DFT results

calcium platinum oxide (CaPt2O4) (P4_2/mmc) by r²SCAN => reflectance (450 nm) 13 %, reflectance (550 nm) 43 %, reflectance (633 nm) 43 %, reflectance (650 nm) 44 %
Zn3Ga (Pm-3m) by r²SCAN => reflectance (450 nm) 87 %, reflectance (550 nm) 79 %, reflectance (633 nm) 84 %, reflectance (650 nm) 86 %
barium platinum phosphide (BaPtP) (P2_13) by r²SCAN => reflectance (450 nm) 42 %, reflectance (550 nm) 42 %, reflectance (633 nm) 37 %, reflectance (650 nm) 36 %
Y6SiAs2S3 (C2/m) by r²SCAN => reflectance (450 nm) 28 %, reflectance (550 nm) 26 %, reflectance (633 nm) 27 %, reflectance (650 nm) 27 %
YAsS (I4/mmm) by r²SCAN => reflectance (450 nm) 26 %, reflectance (550 nm) 41 %, reflectance (633 nm) 58 %, reflectance (650 nm) 60 %
Rh-Pb compound Rh4Pb5 (Fmmm) by r²SCAN => reflectance (450 nm) 51 %, reflectance (550 nm) 56 %, reflectance (633 nm) 61 %, reflectance (650 nm) 62 %
Ti-Mn-Al compound Ti5MnAl2 (I4/mmm) by r²SCAN => reflectance (450 nm) 56 %, reflectance (550 nm) 55 %, reflectance (633 nm) 56 %, reflectance (650 nm) 55 %
TiVFe4 (F-43m) by r²SCAN => reflectance (450 nm) 53 %, reflectance (550 nm) 62 %, reflectance (633 nm) 65 %, reflectance (650 nm) 64 %
Er-Cu-Sn compound Er3Cu4Sn4 (C2/m) by r²SCAN => reflectance (450 nm) 51 %, reflectance (550 nm) 49 %, reflectance (633 nm) 48 %, reflectance (650 nm) 49 %
hafnium vanadium antimonide (Hf5VSb2) (I4/mcm) by r²SCAN => reflectance (450 nm) 48 %, reflectance (550 nm) 50 %, reflectance (633 nm) 54 %, reflectance (650 nm) 54 %
Sc2Pt4GeSi (Amm2) by r²SCAN => reflectance (450 nm) 53 %, reflectance (550 nm) 50 %, reflectance (633 nm) 49 %, reflectance (650 nm) 48 %
Ba2Mg4Ge3Bi (P-4m2) by r²SCAN => reflectance (450 nm) 52 %, reflectance (550 nm) 45 %, reflectance (633 nm) 42 %, reflectance (650 nm) 41 %
La-Pt-Au-In compound LaPtAuIn2 (P4/nmm) by r²SCAN => reflectance (450 nm) 42 %, reflectance (550 nm) 55 %, reflectance (633 nm) 58 %, reflectance (650 nm) 58 %
Sr-Ni-Rh-In compound Sr2NiRhIn4 (Amm2) by r²SCAN => reflectance (450 nm) 47 %, reflectance (550 nm) 45 %, reflectance (633 nm) 53 %, reflectance (650 nm) 54 %
Y4PTe3 (I4/mmm) by r2SCAN+rVV10 => reflectance (450 nm) 21 %, reflectance (550 nm) 14 %, reflectance (633 nm) 18 %, reflectance (650 nm) 21 %
Cs2PaTe3O12 (R-3m) by r²SCAN => reflectance (450 nm) 13 %, reflectance (550 nm) 10 %, reflectance (633 nm) 9 %, reflectance (650 nm) 8 %
rammelsbergite (NiAs2) by r²SCAN => reflectance (450 nm) 59 %, reflectance (550 nm) 59 %, reflectance (633 nm) 56 %, reflectance (650 nm) 57 %
Y4GaAsS2 (P2/m) by r²SCAN => reflectance (450 nm) 31 %, reflectance (550 nm) 34 %, reflectance (633 nm) 36 %, reflectance (650 nm) 36 %
Y-Ga-Al compound YGa4Al (Pmma) by r²SCAN => reflectance (450 nm) 76 %, reflectance (550 nm) 77 %, reflectance (633 nm) 76 %, reflectance (650 nm) 76 %
Sc5CuIn4 (P4/mmm) by r²SCAN => reflectance (450 nm) 51 %, reflectance (550 nm) 49 %, reflectance (633 nm) 47 %, reflectance (650 nm) 47 %
palladium platinum silver boride (PdPt2AgB) (P4/mmm) by r²SCAN => reflectance (450 nm) 57 %, reflectance (550 nm) 65 %, reflectance (633 nm) 68 %, reflectance (650 nm) 68 %
Ca-Ni-Rh compound Ca2Ni2Rh (Immm) by r²SCAN => reflectance (450 nm) 54 %, reflectance (550 nm) 55 %, reflectance (633 nm) 54 %, reflectance (650 nm) 54 %
tantalum vanadium carbide (TaV5C4) (C2/m) by r²SCAN => reflectance (450 nm) 50 %, reflectance (550 nm) 54 %, reflectance (633 nm) 53 %, reflectance (650 nm) 54 %
SrSbSe2F (P4/nmm) by r2SCAN+rVV10 => reflectance (450 nm) 48 %, reflectance (550 nm) 49 %, reflectance (633 nm) 46 %, reflectance (650 nm) 46 %
Ag-Zn-In compound Ag4Zn4In (I4/mmm) by r²SCAN => reflectance (450 nm) 73 %, reflectance (550 nm) 75 %, reflectance (633 nm) 80 %, reflectance (650 nm) 81 %
Y-Cu compound YCu5 (F-43m) by r²SCAN => reflectance (450 nm) 54 %, reflectance (550 nm) 61 %, reflectance (633 nm) 58 %, reflectance (650 nm) 58 %
Ba-Pt-Cu-Ga compound Ba2PtCu6Ga (R-3m) by r²SCAN => reflectance (450 nm) 49 %, reflectance (550 nm) 55 %, reflectance (633 nm) 59 %, reflectance (650 nm) 60 %
Hf3AuC2 (P63/mmc) by r²SCAN => reflectance (450 nm) 37 %, reflectance (550 nm) 52 %, reflectance (633 nm) 55 %, reflectance (650 nm) 54 %
niobium antimonide (NbSb) (Cmcm) by r²SCAN => reflectance (450 nm) 47 %, reflectance (550 nm) 51 %, reflectance (633 nm) 52 %, reflectance (650 nm) 52 %
Zr3NiIrCuAl3 (P-6) by r²SCAN => reflectance (450 nm) 49 %, reflectance (550 nm) 59 %, reflectance (633 nm) 59 %, reflectance (650 nm) 61 %
Rh-Cu-Zn compound RhCu2Zn4 (Cmmm) by r²SCAN => reflectance (450 nm) 61 %, reflectance (550 nm) 68 %, reflectance (633 nm) 70 %, reflectance (650 nm) 70 %
Mg-Ni-Al compound MgNiAl4 (Cmcm) by r²SCAN => reflectance (450 nm) 71 %, reflectance (550 nm) 69 %, reflectance (633 nm) 69 %, reflectance (650 nm) 69 %